First-principles data

| Crystal | Space group | Method | Lowest optical-branch frequency at the BZ center (negative for an imaginary mode) [cm⁻¹] |
|---|---|---|---|
| V7Ir | Im-3m | HSE06 hybrid DFT | 183.2 |
| YIrAl | P-62m | PET-OMat-S (machine-learned potential) | 77.47 |
| AgSbSe | Pnma | PET-OMat-S (machine-learned potential) | 14.14 |
| Nb$_8$Pb | I4/mmm | GFN1-xTB (tight binding) | 52.86 |